Simulation summary

Crystal & Space group & System & Method & Remark & Result \\
\hline
monoclinic Bi$_2$Se$_3$ (bismuth selenide) & C2/m & F$_{\mathrm{Se}}$ center, Wyckoff 4i, at 0.43 0 0.14 in direct coordinates & r2SCAN+rVV10 with HSE06 band edges & - & (+1/0) level relative to the valence band maximum 0.84 eV; (+1/0) level's depth below the conduction band minimum 0.00 eV \\
monoclinic zirconia & - & Cl$_{\mathrm{O}}$–V$_{\mathrm{Zr}}$ center & PBE0 & Cl_O–v_Zr(+1) can rearrange into a lower defect; the host may rearrange around Cl_O–v_Zr(+1); Cl_O–v_Zr can rearrange into a lower defect; the host may rearrange around v_Zr(0); v_Zr can rearrange into a lower defect & binding energy E$_b$ (positive if bound) for Cl$_{\mathrm{O}}$ (q = +1) + V$_{\mathrm{Zr}}$ (q = 0) ⇌ (Cl$_{\mathrm{O}}$–V$_{\mathrm{Zr}}$) (q = +1) 2.00 eV \\
titanite-type CaGe$_2$O$_5$ & C2/c & N$_{\mathrm{O}}$ center, 8f site, fractional coordinates 0.19, 0.44, 0.93 & hybrid DFT (HSE06) & - & (+3/+2) level relative to the valence band maximum 0.44 eV; (+3/+2) level's depth below the conduction band minimum 4.19 eV; (0/-1) level relative to the valence band maximum 2.10 eV; (0/-1) level's depth below the conduction band minimum 2.53 eV \\
Zr3Cr2Ga6 & Pmmn & (011) surface, ending in Ga over ZrGa and, on the other side, ending in 2 Cr over Ga & DFT (r2SCAN) & - & averaged surface energy E$_{surf}$ 1.58 J m⁻²; mean direction-averaged surface stress (tensile positive) 1.9 N/m \\
chalcostibite copper antimony disulfide & - & N$_{\mathrm{S}}$ center, Wyckoff 4c, x = 0.12, y = 0.25, z = 0.32, in the chemical potential limit that most favors the defect & r2SCAN+rVV10 with HSE06 band edges & further charges may be stable & defect formation enthalpy with the Fermi energy at midgap 2.16 eV \\
D022 TaNi3 & I4/mmm & (101) surface, ending in half a plane of Ni over Ni and Ta & DFT (r2SCAN) & - & WF 4.60 eV \\
cubic Laves phase Be$_2$Nb & - & (111)-oriented surface, terminated by Nb over Be & DFT (r2SCAN) & - & WF 3.59 eV \\
monoclinic MgSrBaSi$_2$O$_7$ & P2$_1$ & H$_{\mathrm{i}}$ center & r2SCAN with HSE06 band edges & - & (+1/-1) level relative to the valence band maximum 4.20 eV; (+1/-1) level's depth below the conduction band minimum 2.10 eV \\
orthorhombic Lu$_3$B$_5$O$_{12}$ & Pmna & V$_{\mathrm{B}}$ center, 8i site at (0.2, 0.47, 0.85), under the growth conditions most favorable for the defect & r2SCAN with HSE06 band edges & further charges may be stable & formation energy (charge -3, Fermi level at VBM) 11.43 eV \\
orthorhombic SnB$_4$O$_7$ (tin tetraborate) & Pmn2$_1$ & (010)-oriented surface, terminated by Sn (out of SnB$_2$) over 2 O, 2 B (out of SnB$_2$) and O, from the bulk band edges & DFT (r2SCAN) & - & E$_{vac}$ − E$_{VBM}$ 5.22 eV \\
orthorhombic MgCa$_4$S$_5$ & Immm & (010)-oriented surface, terminated by MgCa4S5 over MgCa4S5 & DFT (r2SCAN) & - & surface relaxation Δz of the outer Ca atoms (relative to the slab center, outward positive) -0.04 Å; surface relaxation Δz of the outer Mg atoms (relative to the slab center, outward positive) -0.32 Å \\
monoclinic CuBiO$_2$ & P2$_1$/m & Cl$_{\mathrm{O}}$ center, 2e Wyckoff site, (x, y, z) = (0.8, 0.25, 0.92) & r2SCAN+rVV10 with HSE06 band edges & - & (+1/-1) level relative to the valence band maximum 1.50 eV; (+1/-1) level's depth below the conduction band minimum 0.33 eV \\
cubic Al$_8$SbAs$_7$ & F$\bar{4}$3m & V$_{\mathrm{Al}}$ center, 16e Wyckoff site, (x, y, z) = (0.13, 0.13, 0.13) & hybrid DFT (HSE06) & further charges may be stable & (-2/-3) level relative to the valence band maximum 1.63 eV; (-2/-3) level's depth below the conduction band minimum 0.06 eV \\
orthorhombic NaP (sodium monophosphide) & P2$_1$2$_1$2$_1$ & Ge$_{\mathrm{P}}$ center, 4a site at (0.15, 0.18, 0.12) & r2SCAN with HSE06 band edges & - & full width at half maximum of the emission band at room temperature for electron capture at charge 0 0.26 eV \\
Mg5Ga2 & Ibam & neutral Mg vacancy, site 4a at 0 0 0.25, Mg-rich & DFT (r2SCAN) & - & energy of formation 0.65 eV \\
hexagonal Rh$_2$Mg$_5$ & P6$_3$/mmc & (10$\bar{1}$0)-oriented surface, terminated by half a layer of Mg over Mg & DFT (r2SCAN) & - & mean in-plane tensile surface stress 1.6 N/m \\